Computed values

crystal & symmetry & system & functional & result \\
\hline
trigonal tellurium & - & -1% uniaxial strain along [11-20] & PBE+D3 & wavenumber of the lowest-lying optical phonon at the Brillouin zone centre (negative if imaginary) 77.84 cm^-1 \\
BeZn$_2$SSe$_2$ & P3m1, trigonal & - & PBEsol & wavenumber of the lowest-lying optical phonon at the Brillouin zone centre (negative if imaginary) 50.14 cm^-1; mean electronic dielectric constant ε$_∞$ 6.582; mean long-wavelength refractive index 2.566; linear birefringence (e-ray index minus o-ray index) 0.005 \\